Computed values

[DFT (r2SCAN)] Al on the Si site at the (113) twin boundary in C54 TiSi2, substituting on the most open Si site, one solute atom per 0.72 nm², with a the shortest axis and c the longest (remark: not checked against measurements): E_seg relative to a substitutional site in bulk TiSi2 (negative if bound) = -0.69 eV